We ran r²SCAN with HSE06 band edges on Be on Ga's site in zinc-blende GaAs in F-43m (in the growth that favours it most) and found that its formation energy with Fermi level in mid gap is -0.20 eV.

When Mg on Al's site in Sr2TbAlSe5 in Cmc21 (in the growth that favours it most) is calculated with r²SCAN+rVV10 with HSE06 band edges, the formation energy with Fermi level in mid gap is 0.08 eV.

We ran r²SCAN with HSE06 band edges on Y vacancy in perovskite YGaO3 in Pnma (in the growth that favours it most) and found that its formation energy with Fermi level in mid gap is 1.84 eV.

We ran r²SCAN with HSE06 band edges on Vac_O in Ba2TmNbO6 in #225 (under the most favorable growth conditions for the defect) (remark: further charges may be stable) and found that its formation energy with Fermi level in mid gap is -1.49 eV.

When H_i in Ba2MgGa2P4 in #12 (under the most favorable growth conditions for the defect) is calculated with r²SCAN with HSE06 band edges (remark: further charges may be stable), the formation energy with Fermi level in mid gap is 0.80 eV.

When N_O in pseudobrookite-type Al2TiO5 (4c site at fractional coordinates (0, 0.24, 0.25), growth optimized for forming this defect) is calculated with r²SCAN with HSE06 band edges, the formation energy with Fermi level in mid gap is 1.86 eV.

We ran r²SCAN with HSE06 band edges on interstitial H in SrSnO3 in Cmcm (in the growth that favours it most) and found that its formation energy with Fermi level in mid gap is -0.18 eV.

When Sb_Ga in Ga2AlSb3 in #119 (under the most favorable growth conditions for the defect) is calculated with r²SCAN+rVV10 with HSE06 band edges, the formation energy with Fermi level in mid gap is 1.54 eV.

We ran r²SCAN with HSE06 band edges on Be_i in ZnBeSe2 in #122 (under the most favorable growth conditions for the defect) (remark: further charges may be stable) and found that its formation energy with Fermi level in mid gap is 3.00 eV.

We ran r²SCAN+rVV10 with HSE06 band edges on O on As's site in ZnSnSbAs in Cc (in the growth that favours it most) and found that its formation energy with Fermi level in mid gap is 1.82 eV.

When interstitial Ga in Ca6GaN5 in P63/mcm (in the growth that favours it most) is calculated with r²SCAN with HSE06 band edges (remark: further charges may be stable), the formation energy with Fermi level in mid gap is 1.28 eV.

We ran r²SCAN+rVV10 with HSE06 band edges on Ti on In's site in zinc-blende InAs in F-43m (in the growth that favours it most) and found that its formation energy with Fermi level in mid gap is 1.22 eV.